Q: What does transition-state theory on r2SCAN+rVV10 give for (cyclopentadienyl)tris(dimethylamido)hafnium adsorbed on a full inhibitor layer of octylphosphonic acid (bound by OctPO3H2 + OH* → PC8H17O3* + H* + H2O; 5.0 per nm²) on amorphous HfO2 with 6.7 OH/nm² (at a gas pressure of 10 Pa, in a 1.19 nm² simulation cell) (remark: not checked against measurements; one patch of a glass that a learned potential made; the reference layer relaxed to a lower form; with estimated vibrations)?
A: The log10 θ_mol,eq (fractional, non-reactive) at 250 °C is -10.0.